HSE06 predicts that Ni(Ti) in L12 TiAl3 (Pm-3m, #221) (11.1% Ni doping) has a density of states within about 0.4 eV of the Fermi level of 0.348 states/eV per atom.
MACE-MPA-0 (machine-learned potential) predicts that the (001) face of ZrMoSi (Pnma, #62) (film thickness 8.2 Å) has a surface energy of 2.5 J/m².
LDA gives Sb(Os) in OsBr4 (Cmmm, #65) (sublattice concentration 1/6) (remark: doubtful: the moment doesn't fit the electron count, so bands are partly filled on this k-mesh) a net spin moment of the cell of 2.703 μB and a largest spin moment on one atom of 1.114 μB.
r2SCAN gives the (100) face of SrIr2SnSb (P4/nmm, #129) (film thickness 4.4 Å) a density of states within about 0.2 eV of the Fermi level of 0.584 states/eV per atom.
PBEsol gives AlGa3PAs2Sb (P1) (remark: doubtful) a mean electron mass of 0.07 electron masses.
vdW-DF gives the (10-10) face of Nb3V3Pt2 (R32, #155) (film thickness 4.0 Å) a work function of 3.4 eV.
N12 predicts that Va(Zn)⁰ in Sr2ZnO3 (Immm, #71) (periodic cell with 30 atoms) has a net spin moment of the cell of 2 μB and a largest spin moment on one atom of 0.242 μB.
r2SCAN gives Bi(Te) (next to 1 Ag and 3 Mn) in NaAgMnTe2 (P3m1, #156) (sublattice concentration 1/12) (remark: not the ground state) a lattice constant a of 4.548 Å, a lattice constant c of 7.759 Å, a mean distance from the doped site to its 4 nearest neighbours of 2.863 Å and a change in volume per atom of 0.009 %.
PBEsol predicts that F(i)⁰ in Ba2La2CoTe2O12 (R-3, #148) (periodic cell with 38 atoms) has a net spin moment of the cell of 7 μB and a largest spin moment on one atom of 2.749 μB.
N12 predicts that the (100) surface of CaSnO3 (Pnma) (8.5 Å film) has a computed smallest direct gap of 1.769 eV.
optB88-vdW gives Ba(i)⁰ in Ba2Mg3AlGe4 (P-4m2, #115) (30-atom host supercell, chemical potentials taken from the elemental phases) (remark: doubtful: it includes the strain energy of another functional's geometry) a defect formation energy of 4.2 eV.
PET-OMat-S (machine-learned potential) predicts that Ti5MoSi4 (P4/m, #83) has an elastic constant C44 of 119.0 GPa, a highest zone-centre vibration of the computed cell of 465.4 cm⁻¹, a Poisson's ratio (Hill average) of 0.218, a longitudinal speed of sound in a polycrystal of 7.795 km/s, a transverse speed of sound in a polycrystal of 4.680 km/s and an elastic Debye temperature of 623.8 K.
r2SCAN+D3(BJ) gives a freestanding sheet of CdCl2-type MgCl2 (thickness of 4 layers) an electron affinity of 1.8 eV.
SG4 predicts that YCoSi (P4/nmm) has a density of states within about 0.4 eV of the Fermi level of 0.872 states/eV per atom.
r2SCAN gives Ca(Co) in full-Heusler MnCo2Si (sublattice concentration 1/16) a substitution energy of 4.6 eV.
r2SCAN predicts that the (100) surface of NbWB (Cmcm) (9.7 Å film) has a density of states within about 0.2 eV of the Fermi level of 0.608 states/eV per atom.
r2SCAN+SOC predicts that the (10-10) face of Zr6CuAs2 (P-62m, #189) (film thickness 19.2 Å) has a work function of 3.7 eV.
HSE12 gives Va(Ba)⁰ in BaCu (R-3m, #166) (periodic cell with 28 atoms) (remark: doubtful: the average over energy may be far from the value at the Fermi level itself, and can even change the other way) a density of states within about 0.4 eV of the Fermi level of 0.582 states/eV per atom.
EV93 gives a (101)-oriented film of BaCaAsF (thickness ≈ 8 Å, indices referred to the ordered cell, Pb substituted for the outermost Ca) an ionization potential of 3.4 eV.
MACE-MPA-0 (machine-learned potential) gives Sb(In)⁰ (next to 3 P and 1 Sb) in In2Ga4P3Sb3 (P3m1, #156) (48-atom host supercell, chemical potentials taken from the elemental phases) a defect formation energy of 1.2 eV.
r2SCAN+D3(BJ)-ATM gives the (001) face of KZrF5 (Immm, #71) (film thickness 9.1 Å) an ionization potential of 9.9 eV.
HSE06 predicts that Zn(Cd) (site 2 of 2) in Cd2AlBiO6 (R3, #146) (sublattice concentration 1/8) (remark: doubtful) has a computed widest gap near the Fermi level of 2.370 eV.
r2SCAN+D3(BJ) predicts that Va(Hf)⁰ (next to 6 S) in Hf3Zr2S6Se4 (P3m1, #156) (45-atom host supercell, chemical potentials taken from the elemental phases) has a defect formation energy of 7.9 eV.
PBEsol gives NbMoAl6 (C2/m, #12) a density of states within about 0.4 eV of the Fermi level of 0.330 states/eV per atom, a spin polarisation near the Fermi level of 11.46 % and a largest spin moment on one atom of 0.373 μB.
vdW-DF gives TiRh4Zn2Al (P4/mmm, #123) a density of states within about 0.4 eV of the Fermi level of 0.261 states/eV per atom.
PBEsol predicts that La2Pd4Zn3Hg (C222, #21) has a longitudinal speed of sound in a polycrystal of 3.558 km/s, a transverse speed of sound in a polycrystal of 1.310 km/s and an elastic Debye temperature of 164.6 K.
HSE06 predicts that In6GaAlN8 (Cm, #8) has a computed widest gap near the Fermi level of 1.269 eV and a computed gap between filled and empty levels of 1.269 eV.
TASK predicts that Li(Sn) in 2H-SnS2 (16.7% Li doping) has a net spin moment of the cell of 3 μB and a largest spin moment on one atom of 0.286 μB.
r2SCAN predicts that TiTaMo2Al8 (Imm2) has a lattice constant a of 3.905 Å, a lattice constant b of 7.738 Å and a lattice constant c of 12.19 Å.
HSE06 gives In(Si) in SiSb4Te7 (P-3m1, #164) (sublattice concentration 1/4) (remark: doubtful: it includes the strain energy of another functional's geometry) a substitution energy of -0.9 eV.
r2SCAN predicts that Ba4Mg3Cd (Im-3m) has a density of states within about 0.4 eV of the Fermi level of 0.911 states/eV per atom, a shear modulus (Hill average) of 11.24 GPa, a Young's modulus (Hill average) of 27.80 GPa, a highest zone-centre vibration of the computed cell of 157.1 cm⁻¹, an energy of mixing from BaMg and BaCd in the Pmma structure of 6.033 meV/atom and a Poisson's ratio (Hill average) of 0.236.
HSE06 predicts that Sb(Pd)⁰ (site 2 of 3) in Sr3Pd4Sb4 (Pmmm, #47) (33-atom host supercell, chemical potentials taken from the elemental phases) (remark: doubtful: it includes the strain energy of another functional's geometry) has a defect formation energy of 2.0 eV.